Relaxed structures from a DFT study of Ga on Al's site near the interface of amorphous Al2O3 on amorphous InGaZnO4

They can include metastable forms and reference structures, such as a clean host or a free molecule. Learned potentials proposed many of the starting structures, and made any amorphous part.

A periodic cell (Al51Ga21In20O158Zn20, charge -1, net moment 1 μB), relaxed in HSE06:
270
Lattice="11 0 0 0 11 0 0 0 25.6374" pbc="T T T"
O 7.576 9.465 0.204
O 0.266 9.905 0.206
Ga 8.296 3.757 0.299
In 2.572 3.948 0.482
O 5.677 7.184 0.603
Zn 6.923 0.233 0.661
Zn 3.553 0.547 0.675
In 9.405 9.073 1.043
Ga 5.676 5.304 1.06
O 8.963 5.334 1.067
In 3.56 7.514 1.079
O 1.373 7.709 1.114
O 5.83 3.226 1.156
In 10.942 6.128 1.157
O 3.824 5.394 1.268
O 3.053 2.213 1.63
O 9.081 2.687 1.598
Zn 10.989 2.878 1.62
O 3.332 9.804 1.572
O 0.383 0.947 1.711
Zn 1.453 9.648 1.817
O 0.92 4.47 2.171
O 5.79 0.295 2.3
O 8.791 10.575 2.447
O 9.651 7.533 2.51
Ga 5.799 2.114 2.558
O 6.369 5.565 2.838
Zn 8.428 5.806 2.934
Ga 10.357 0.286 3.074
O 4.281 7.697 3.069
Ga 2.837 2.027 3.431
Zn 8.852 2.859 3.513
O 0.399 9.721 3.478
In 4.257 9.877 3.462
O 1.064 6.714 3.689
O 7.161 2.053 3.793
O 4.593 2.669 3.872
Ga 10.742 7.969 3.946
Zn 4.994 4.681 3.98
Ga 1.346 4.871 3.962
O 2.89 0.348 4.109
In 7.371 10.914 4.119
O 9.31 4.554 4.245
Zn 2.877 7.114 4.28
In 6.008 7.331 4.287
O 1.624 3.007 4.351
O 6.022 9.388 4.382
O 10.108 1.459 4.462
O 3.207 5.179 4.562
O 7.894 6.897 4.984
Zn 1.598 10.183 5.031
O 2.966 8.836 5.123
Ga 5.684 2.411 5.504
O 6.168 4.207 5.517
O 8.745 10.073 5.472
Zn 0.122 2.975 5.673
O 10.626 8.12 5.739
O 6.542 0.873 5.918
O 0.855 4.926 5.881
In 8.251 5.003 5.946
O 5.045 6.847 6.12
In 2.781 4.064 6.39
In 9.765 0.546 6.464
In 8.639 8.234 6.547
O 4.121 2.341 6.586
Zn 0.273 6.553 6.731
O 0.824 10.754 6.73
In 3.861 8.309 6.937
O 9.719 2.615 7.018
Zn 2.72 0.954 7.117
O 1.483 2.557 7.19
O 4.14 10.41 7.305
Zn 5.636 5.412 7.38
O 9.384 6.319 7.363
O 1.727 7.709 7.62
In 6.355 10.831 7.663
O 7.419 4.446 7.779
O 7.048 8.829 7.795
Ga 0.817 9.325 7.925
O 3.993 4.513 8.018
O 8.428 0.433 8.125
In 8.08 2.564 8.484
O 6.074 1.892 8.645
Ga 4.409 2.729 8.555
O 10.134 9.076 8.672
In 0.239 3.039 8.816
Zn 8.546 5.526 9.002
O 4.191 8.342 9.037
O 3.318 1.194 9.127
Ga 3.874 10.242 9.196
O 5.924 6.128 9.28
O 1.968 9.792 9.364
O 10.941 1.136 9.612
O 9.42 3.798 9.624
Zn 2.263 7.621 9.585
In 6.3 8.159 9.637
O 5.679 10.397 9.809
O 1.688 3.906 10.008
In 9.355 10.903 9.951
Zn 1.649 0.532 10.16
O 8.337 7.056 10.24
Ga 9.993 7.911 10.164
O 4.534 3.441 10.377
Ga 4.707 5.301 10.36
O 0.506 6.948 10.42
Zn 6.132 1.253 10.552
O 8.082 1.483 10.59
O 3.224 6.435 10.775
Ga 2.88 3.022 11.178
O 9.764 9.378 11.331
In 1.244 5.352 11.593
O 2.186 1.429 11.744
In 9.193 2.841 11.684
O 3.38 9.362 11.881
O 5.449 5.935 12.031
Zn 7.546 6.257 11.963
Ga 4.23 7.522 11.997
O 5.891 8.491 11.981
O 10.937 3.733 12.177
O 5.266 1.221 12.255
O 8.128 4.503 12.41
Zn 5.011 10.332 12.396
O 2.856 4.259 12.511
O 10.154 1.16 12.845
Ga 0.979 1.298 13.111
Ga 9.797 8.912 13.114
O 8.301 7.735 13.23
Zn 4.365 4.899 13.434
Ga 2.288 9.116 13.36
O 3.275 7.347 13.536
O 0.556 8.265 13.457
Ga 5.945 2.037 13.713
O 0.64 5.586 13.682
O 7.791 2.188 13.842
Ga 6.691 8.431 13.77
Al 0.013 3.989 13.923
O 5.879 3.841 14.034
O 1.536 10.762 13.953
Al 7.768 4.051 14.073
O 6.262 10.183 14.087
O 1.033 2.627 14.354
O 9.493 9.921 14.598
Al 0.67 6.965 14.677
In 9.308 1.047 14.806
O 9.488 3.869 14.847
O 7.477 5.567 15.052
O 3.106 9.222 15.132
O 5.751 7.602 15.235
Al 3.662 7.502 15.342
O 5.327 1.443 15.395
O 4.145 5.693 15.367
O 10.215 7.223 15.619
Al 1.952 10.434 15.691
Al 6.198 10.924 15.682
Al 5.844 5.674 15.837
O 1.993 6.762 15.78
O 3.086 3.4 15.868
Al 1.404 2.534 16.117
Al 2.495 5.048 16.129
Al 8.652 6.476 16.06
Al 9.836 8.96 16.056
O 7.838 0.284 16.239
O 2.244 1.006 16.323
O 10.539 1.875 16.423
Al 4.608 2.75 16.434
O 0.711 4.264 16.375
O 8.201 8.23 16.377
O 0.46 9.663 16.394
Al 9.856 3.574 16.672
O 5.761 4.088 16.793
O 5.54 9.748 16.803
Al 6.517 8.212 16.936
O 8.089 2.785 17.216
O 8.933 5.128 17.201
O 3.975 7.674 17.309
O 6.662 6.385 17.368
Al 7.305 4.291 17.621
O 2.722 10.163 17.697
Al 7.912 1.141 17.779
O 4.3 1.917 17.942
O 2.596 5.214 17.892
Al 4.195 9.323 17.851
O 1.536 2.538 18.11
Al 0.976 9.576 18.104
Al 2.635 1.049 18.163
Al 2.739 6.884 18.332
O 10.293 3.482 18.523
Al 1.127 4.316 18.505
O 1.373 7.941 18.561
O 10.19 9.082 18.583
O 6.497 0.535 18.654
Al 10.895 1.789 18.704
O 6.744 8.49 18.722
O 9.337 0.805 18.756
O 0.861 0.189 18.861
O 0.103 5.744 18.853
Al 7.218 6.776 19.126
Al 9.46 5.03 19.214
O 7.487 4.705 19.327
O 8.944 6.818 19.334
Al 10.694 7.422 19.271
Al 5.123 1.495 19.48
O 4.56 9.398 19.622
Al 9.494 10.3 19.663
Al 6.388 9.966 19.802
O 3.339 0.885 19.901
O 3.417 6.727 19.955
O 1.828 4.247 20.306
O 5.985 6.334 20.322
O 5.993 2.791 20.449
O 0.428 1.89 20.489
O 8.003 10.193 20.508
Al 0.969 0.181 20.741
Al 6.167 4.59 20.78
Ga 4.855 7.723 20.788
O 2.057 9.744 20.837
O 5.58 0.358 20.892
O 9.773 4.704 20.944
Al 2.919 5.44 21.031
O 0.111 7.455 20.996
Al 3.745 10.464 20.95
O 10.438 10.358 21.105
Al 1.289 3.016 21.452
O 6.242 8.812 21.472
O 4.362 4.554 21.61
Al 6.601 1.662 21.816
Al 0.063 5.767 21.806
Al 1.654 8.158 21.771
O 3.571 8.297 22.051
Al 7.624 9.647 22.142
O 8.263 2.345 22.242
O 1.829 6.265 22.152
O 7.187 4.845 22.297
Al 8.874 4.199 22.39
O 2.675 2.458 22.486
O 1.009 0.432 22.551
O 0.438 3.978 22.632
O 3.867 10.951 22.75
Al 4.134 3.361 22.898
Al 10.613 10.229 22.889
O 7.004 0.118 23.015
O 9.066 9.076 23
O 5.604 2.399 23.114
O 9.784 5.936 23.078
Al 2.469 0.862 23.308
O 0.757 8.829 23.272
O 5.04 6.467 23.528
Al 6.576 5.76 23.696
Al 4.14 7.919 23.652
Al 5.352 10.842 23.722
Al 9.281 7.455 23.758
Al 8.695 1.725 23.862
O 9.988 0.533 24.172
O 9.309 3.544 24.19
O 7.58 7.161 24.177
O 5.359 9.137 24.239
Al 0.095 3.927 24.322
O 4.05 3.478 24.662
O 2.824 8.035 24.774
O 2.147 0.542 24.964
Al 5.709 2.651 25.009
Al 1.035 8.379 25.009
O 6.679 4.612 25.083
O 5.192 0.819 25.204
O 7.498 1.965 25.168
O 0.988 5.129 25.213
O 10.26 7.654 25.221
Al 6.556 8.221 25.177
O 0.569 2.565 25.323
Al 0.435 0.738 25.487

A periodic cell (Al103Ga41In40O316Zn40), relaxed in HSE06:
540
Lattice="11 11 0 -11 11 0 0 0 25.6374" pbc="T T T"
O -3.424 9.462 0.218
O 7.576 9.463 0.218
O 0.258 9.904 0.233
O 0.26 20.905 0.228
Ga -2.696 3.749 0.306
Ga -2.7 14.755 0.305
In 2.581 3.948 0.485
In 2.585 14.95 0.491
O -5.301 7.193 0.643
O 5.687 7.193 0.627
Zn 6.904 11.226 0.649
Zn -4.091 11.224 0.652
Zn -7.46 11.544 0.666
Zn 3.545 11.542 0.666
In -1.595 20.07 1.048
O -2.024 5.324 1.082
In -0.052 6.126 1.148
In -7.423 7.517 1.062
In 3.567 7.514 1.077
O 1.378 7.706 1.122
In -1.598 9.067 1.053
Ga -5.316 16.311 1.065
O -2.02 16.328 1.077
Ga 5.686 16.308 1.07
In -0.045 17.13 1.148
O 1.389 18.708 1.111
O -5.158 14.222 1.168
O 5.836 14.223 1.174
O 3.832 5.393 1.283
O 3.834 16.398 1.284
O -1.917 2.681 1.616
Zn -0.008 2.88 1.622
O -7.662 9.807 1.578
O 3.336 9.806 1.583
O -7.943 13.208 1.633
O 3.056 13.206 1.635
O -1.921 13.684 1.611
Zn -0.011 13.881 1.617
O 0.389 0.949 1.726
O 0.386 11.952 1.726
Zn -9.54 9.639 1.821
Zn 1.458 9.641 1.824
O 0.919 4.471 2.183
O 0.919 15.469 2.183
O -5.191 11.284 2.317
O 5.805 11.284 2.316
O -1.345 7.527 2.523
O -2.195 10.558 2.484
O 8.807 10.554 2.486
O -1.342 18.529 2.518
Ga -5.185 13.104 2.563
Ga 5.813 13.103 2.566
O -4.622 5.565 2.859
Zn -2.56 5.795 2.938
O -4.622 16.569 2.852
Zn -2.559 16.796 2.932
O -6.707 7.7 3.069
O 4.293 7.697 3.075
Ga -0.63 11.284 3.087
Ga 10.371 11.283 3.088
Ga -8.15 13.017 3.432
Ga 2.849 13.017 3.434
Zn -2.146 2.852 3.523
O 0.41 9.717 3.492
In -6.727 9.875 3.459
In 4.272 9.876 3.463
Zn -2.146 13.854 3.521
O 0.413 20.715 3.49
O 1.073 6.71 3.712
O 1.071 17.709 3.703
O -3.834 13.045 3.813
O 7.166 13.041 3.814
O -6.394 13.661 3.877
O 4.605 13.659 3.881
Ga -0.25 18.967 3.949
Ga 1.356 4.867 3.966
Ga -0.25 7.966 3.95
Zn -5.999 15.671 3.978
Zn 5.001 15.669 3.983
Ga 1.356 15.866 3.966
In -3.616 10.904 4.133
In 7.385 10.902 4.134
O -8.093 11.342 4.122
O 2.906 11.342 4.125
O -1.7 4.545 4.266
Zn 2.889 7.109 4.278
In -4.986 7.327 4.285
In 6.015 7.327 4.289
O -1.701 15.548 4.262
Zn 2.888 18.11 4.267
O 1.644 3 4.362
O -4.971 9.384 4.402
O 6.029 9.384 4.401
O 1.644 14 4.364
O -0.883 1.447 4.486
O -0.884 12.45 4.485
O 3.216 5.172 4.564
O 3.215 16.173 4.564
O -3.109 6.901 5.01
Zn -9.386 10.173 5.032
Zn 1.612 10.173 5.034
O -3.109 17.902 5.01
O -8.026 8.824 5.127
O 2.975 8.826 5.13
O -2.252 10.07 5.507
O 8.748 10.07 5.51
Ga -5.297 13.4 5.505
Ga 5.701 13.398 5.508
O -4.827 15.202 5.525
O 6.172 15.199 5.529
Zn 0.131 2.954 5.675
O -0.375 8.109 5.742
Zn 0.131 13.954 5.676
O -0.376 19.108 5.741
O 0.859 4.907 5.886
O -4.43 11.872 5.939
O 6.569 11.869 5.939
O 0.858 15.908 5.884
In -2.758 5.006 5.957
In -2.758 16.007 5.955
O -5.947 6.836 6.12
O 5.052 6.837 6.123
In 2.79 4.034 6.374
In 2.789 15.034 6.375
In -1.229 11.537 6.492
In 9.773 11.536 6.494
In -2.347 8.228 6.571
O -6.862 13.322 6.584
O 4.136 13.32 6.587
In -2.347 19.229 6.574
Zn 0.28 6.54 6.719
O -10.176 10.735 6.724
O 0.824 10.736 6.726
Zn 0.279 17.54 6.72
In -7.13 8.296 6.933
In 3.87 8.297 6.938
O -1.266 2.597 7.038
O -1.268 13.598 7.037
Zn -8.256 11.938 7.115
Zn 2.741 11.938 7.117
O 1.495 2.534 7.189
O 1.493 13.535 7.19
O -6.846 10.392 7.296
O 4.154 10.393 7.3
Zn -5.368 5.396 7.384
O -1.608 6.307 7.368
Zn -5.369 16.398 7.387
O -1.609 17.307 7.368
O 1.731 7.696 7.614
O 1.731 18.696 7.612
In -4.628 10.819 7.671
In 6.373 10.819 7.674
O -3.567 4.433 7.788
O -3.942 8.814 7.806
O 7.057 8.813 7.809
O -3.569 15.434 7.786
Ga 0.821 9.309 7.922
Ga 0.821 20.309 7.922
O 3.988 4.495 8.003
O 3.988 15.495 8.003
O -2.56 11.421 8.154
O 8.441 11.421 8.156
In -2.91 13.559 8.511
In 8.091 13.558 8.512
Ga -6.584 13.72 8.56
Ga 4.415 13.719 8.559
O -0.865 9.061 8.652
O -4.916 12.892 8.655
O 6.085 12.891 8.654
O -0.865 20.06 8.653
In 0.247 3.02 8.814
In 0.245 14.02 8.815
Zn -2.439 5.512 9.014
O -6.8 8.327 9.026
O 4.2 8.328 9.03
Zn -2.442 16.512 9.014
O -7.661 12.168 9.114
O 3.338 12.169 9.116
Ga -7.111 10.221 9.189
Ga 3.889 10.223 9.192
O -5.085 6.112 9.275
O 5.915 6.112 9.279
O -9.021 9.771 9.35
O 1.978 9.771 9.351
O -0.029 1.095 9.552
O -1.556 3.793 9.636
Zn 2.253 7.595 9.582
In -4.702 8.138 9.642
In 6.297 8.139 9.645
O -0.03 12.095 9.552
O -1.559 14.793 9.634
Zn 2.254 18.596 9.579
O -5.297 10.382 9.784
O 5.703 10.383 9.788
O 1.664 3.901 10.021
In -1.629 10.927 9.989
In 9.371 10.929 9.993
O 1.664 14.902 10.018
Zn -9.326 11.515 10.142
Zn 1.672 11.513 10.146
O -2.673 7.058 10.224
Ga -1.014 7.907 10.15
O -2.673 18.058 10.227
Ga -1.014 18.908 10.152
Ga 4.699 5.297 10.373
O 0.485 6.926 10.4
O -6.487 14.439 10.374
O 4.514 14.438 10.372
Ga 4.699 16.296 10.368
O 0.485 17.928 10.399
Zn -4.859 12.238 10.555
Zn 6.142 12.24 10.555
O -2.907 12.502 10.591
O 8.093 12.506 10.591
O 3.218 6.431 10.771
O 3.219 17.431 10.766
Ga 2.865 3.028 11.193
Ga 2.865 14.027 11.189
O -1.255 9.374 11.312
O -1.258 20.374 11.315
In 1.188 5.327 11.612
In 1.191 16.329 11.608
In -1.803 2.847 11.739
O -8.819 12.42 11.718
O 2.18 12.421 11.72
In -1.807 13.844 11.739
O -7.616 9.362 11.858
O 3.383 9.364 11.863
O -5.558 5.934 12.028
O 5.442 5.934 12.033
Zn -3.458 6.271 11.971
Ga -6.775 7.519 11.985
Ga 4.223 7.521 11.99
O -5.106 8.485 11.954
O 5.893 8.485 11.957
Zn -3.457 17.271 11.975
O -5.742 12.214 12.24
O 5.258 12.216 12.239
O -0.056 3.699 12.27
O -0.059 14.701 12.26
O -2.887 4.517 12.398
Zn -6.007 10.33 12.417
Zn 4.994 10.332 12.416
O -2.889 15.516 12.399
O 2.843 4.266 12.518
O 2.841 15.267 12.514
O -0.868 1.088 12.793
O -0.864 12.093 12.797
Ga 0.953 1.267 13.067
Ga -1.205 8.934 13.11
Ga 0.957 12.271 13.073
Ga -1.208 19.937 13.114
O -2.701 7.753 13.214
O -2.704 18.755 13.218
Ga -8.712 9.11 13.343
Zn 4.357 4.899 13.442
O 0.547 8.281 13.435
Ga 2.29 9.116 13.351
Zn 4.353 15.902 13.439
O 0.543 19.279 13.434
O 3.271 7.359 13.528
O 3.27 18.355 13.521
O 0.602 5.616 13.655
Ga -5.059 13.034 13.697
Ga 5.938 13.039 13.695
O 0.6 16.615 13.652
Ga -4.312 8.434 13.764
Ga 6.684 8.435 13.768
O -3.21 13.182 13.784
O 7.788 13.183 13.781
O -9.458 10.749 13.925
O 1.543 10.755 13.934
O -5.125 14.835 14.028
O 5.875 14.841 14.025
Al 0.061 15 14.045
Al 0.068 3.999 14.06
Al -3.242 4.056 14.061
O -4.754 10.182 14.077
O 6.244 10.183 14.079
Al -3.244 15.056 14.063
O 1.021 2.536 14.34
O 1.024 13.549 14.34
O -1.513 9.936 14.596
O 9.489 9.936 14.604
Al 0.657 6.984 14.662
Al 0.652 17.982 14.661
O -1.553 3.814 14.844
In -1.691 12.066 14.792
In 9.307 12.067 14.79
O -1.55 14.82 14.841
O -3.522 5.576 15.042
O -3.528 16.578 15.042
O -7.884 9.228 15.118
O 3.112 9.23 15.127
O -5.249 7.603 15.223
O 5.747 7.607 15.231
Al -7.349 7.505 15.333
Al 3.653 7.508 15.34
O 4.136 5.698 15.36
O -5.675 12.447 15.381
O 5.319 12.451 15.377
O 4.135 16.699 15.355
O -0.793 7.239 15.612
O -0.797 18.236 15.613
Al -9.045 10.436 15.666
Al 1.953 10.441 15.678
Al -4.81 10.926 15.676
Al 6.186 10.932 15.676
O 3.085 3.403 15.847
Al -5.161 5.683 15.823
O 1.983 6.774 15.761
Al -5.162 16.686 15.833
O 1.982 17.775 15.754
O 3.082 14.41 15.851
Al 1.416 2.526 16.089
O 0.676 4.267 16.1
Al 2.459 5.046 16.094
Al -2.355 6.492 16.059
Al -1.167 8.975 16.054
Al 1.413 13.532 16.091
O 0.676 15.272 16.125
Al 2.459 16.053 16.1
Al -2.361 17.491 16.061
Al -1.164 19.971 16.062
O -3.17 11.307 16.223
O 7.823 11.321 16.221
O -8.751 11.999 16.319
O 2.25 12.008 16.321
O -2.804 8.246 16.368
O 8.194 8.248 16.375
O 0.462 9.672 16.385
Al -6.392 13.76 16.421
Al 4.605 13.763 16.419
O 0.472 20.66 16.379
O -0.464 1.876 16.456
O -0.462 12.877 16.452
Al -1.166 3.578 16.662
Al -1.16 14.579 16.66
O -5.463 9.747 16.798
O 5.535 9.753 16.801
O -5.241 15.099 16.785
O 5.759 15.099 16.779
Al -4.483 8.213 16.93
Al 6.515 8.222 16.938
O -2.059 5.146 17.198
O -2.912 13.799 17.229
O 8.088 13.812 17.243
O -2.065 16.14 17.194
O -7.032 7.663 17.297
O 3.963 7.669 17.307
O -4.335 6.387 17.36
O -4.333 17.392 17.363
Al -3.706 4.325 17.62
Al -3.699 15.308 17.619
O -8.268 10.161 17.697
O 2.722 10.168 17.697
Al -6.805 9.309 17.846
Al 4.189 9.32 17.848
Al -3.095 12.149 17.773
Al 7.904 12.157 17.774
O 2.517 5.207 17.861
O -6.698 12.931 17.934
O 4.302 12.935 17.932
O 2.531 16.217 17.87
O 1.541 2.576 18.065
Al 0.977 9.591 18.096
Al -8.362 12.054 18.148
O 1.54 13.583 18.072
Al 0.988 20.579 18.088
Al 2.637 12.065 18.152
Al 2.715 6.876 18.321
Al 2.74 17.88 18.338
O -0.672 3.516 18.497
O -0.679 14.513 18.499
Al -0.108 1.791 18.637
Al 1.149 4.303 18.638
O 1.366 7.953 18.562
O -0.809 9.101 18.581
O -4.508 11.533 18.648
Al 1.151 15.311 18.628
O 1.379 18.947 18.571
O -0.805 20.091 18.567
O -4.265 8.49 18.713
O 6.733 8.495 18.724
O 6.494 11.548 18.652
O 9.334 11.812 18.743
Al -0.11 12.796 18.651
O -10.128 11.203 18.832
O 0.868 11.214 18.841
O -1.672 11.818 18.756
O 0.123 5.751 18.907
O 0.118 16.748 18.895
Al -3.793 6.78 19.143
Al -3.782 17.785 19.13
Al -1.539 5.053 19.208
Al -1.54 16.043 19.213
O -3.53 4.75 19.328
O -2.055 6.837 19.323
Al -0.307 7.443 19.28
O -3.513 15.717 19.328
O -2.053 17.83 19.327
Al -0.302 18.437 19.279
Al -5.879 12.501 19.472
Al 5.125 12.522 19.473
O -6.449 9.346 19.63
O 4.553 9.409 19.623
Al -1.519 10.311 19.661
Al 9.491 10.308 19.65
Al -4.619 9.962 19.789
Al 6.383 9.981 19.8
O 3.416 6.705 19.937
O -7.659 11.883 19.887
O 3.339 11.912 19.892
O 3.467 17.743 19.949
O 1.865 4.225 20.347
O 5.987 6.344 20.332
O -5.045 6.391 20.349
O 1.874 15.253 20.344
O 0.442 1.909 20.444
O -3.009 10.174 20.505
O 8.003 10.195 20.501
O 0.446 12.923 20.456
O -5.008 13.789 20.458
O 5.989 13.821 20.452
Al -6.151 7.766 20.736
Al -10.026 11.198 20.715
Al 0.964 11.208 20.727
Ga 4.847 7.735 20.769
O 2.057 9.77 20.846
Al -4.83 15.595 20.788
Al 6.158 15.633 20.79
O -1.237 4.714 20.939
O -8.935 9.758 20.852
Al -7.245 10.466 20.943
Al 3.744 10.495 20.938
O -5.433 11.346 20.878
O 5.579 11.382 20.889
O -1.227 15.708 20.944
O 0.098 7.484 21.009
O 0.107 18.476 21.006
Al 2.931 5.451 21.06
O -0.567 10.385 21.096
Al 2.95 16.479 21.055
O -0.555 21.37 21.086
Al 1.284 2.989 21.48
O -4.798 8.782 21.451
O 6.227 8.831 21.475
Al 1.301 14.01 21.474
O 4.374 4.566 21.636
O 4.374 15.578 21.641
Al 0.047 5.782 21.801
Al 1.647 8.176 21.776
Al -4.399 12.652 21.819
Al 6.599 12.686 21.812
Al 0.059 16.782 21.807
Al 1.663 19.173 21.77
O -7.382 8.25 22.002
O 3.559 8.267 22.049
Al -3.411 9.617 22.13
Al 7.623 9.654 22.136
O 1.809 6.267 22.151
O 8.264 13.356 22.248
O 1.828 17.286 22.151
O -3.811 4.859 22.305
O -2.738 13.342 22.251
O -3.811 15.846 22.308
Al -2.123 4.202 22.393
Al -2.122 15.2 22.392
O -10.003 11.475 22.528
O 0.995 11.471 22.54
O -8.318 13.459 22.507
O 2.686 13.463 22.506
O 0.412 3.961 22.633
O 0.439 14.983 22.636
O 3.865 10.949 22.747
O -7.139 10.936 22.752
Al -0.399 10.244 22.877
Al -6.857 14.359 22.91
Al 4.141 14.371 22.915
Al -0.385 21.245 22.871
O -1.948 9.076 22.988
O 9.07 9.084 22.992
O -4.014 11.102 23
O 7.011 11.128 23.016
O -1.217 5.938 23.084
O -5.395 13.386 23.123
O 5.61 13.405 23.126
O -1.214 16.942 23.082
O 0.754 8.857 23.279
Al -8.537 11.853 23.303
Al 2.463 11.858 23.307
O 0.77 19.861 23.272
O -5.963 6.455 23.604
O 5.044 6.472 23.574
Al -6.851 7.917 23.628
Al -4.42 5.758 23.712
Al 4.139 7.924 23.653
Al -5.654 10.838 23.722
Al 5.354 10.847 23.713
Al -4.418 16.763 23.706
Al -1.72 7.462 23.756
Al -1.716 18.465 23.755
Al -2.298 12.73 23.868
Al 8.686 12.717 23.863
O -1.695 3.542 24.208
O -3.416 7.161 24.189
O -5.635 9.133 24.238
O 5.359 9.145 24.244
O -1.013 11.529 24.181
O 9.99 11.533 24.174
O -1.687 14.544 24.2
O -3.414 18.167 24.185
Al 0.092 3.917 24.328
Al 0.102 14.922 24.326
O -6.937 14.477 24.676
O 4.059 14.478 24.68
O 2.823 8.046 24.78
O 2.832 19.051 24.759
Al 1.034 8.392 25.014
O -8.865 11.526 24.959
O 2.137 11.526 24.962
Al -5.287 13.643 25.017
Al 5.714 13.652 25.02
Al 1.043 19.394 25.005
O -4.311 4.611 25.104
O -4.309 15.62 25.101
O 0.995 5.118 25.217
O -0.738 7.657 25.224
Al -4.445 8.216 25.183
Al 6.554 8.222 25.179
O -5.809 11.81 25.214
O 5.19 11.816 25.208
O -3.5 12.959 25.173
O 7.499 12.958 25.181
O 1.001 16.12 25.221
O -0.731 18.659 25.22
O 0.571 2.56 25.335
O 0.568 13.559 25.33
Al 0.428 0.736 25.493
Al 0.43 11.734 25.494
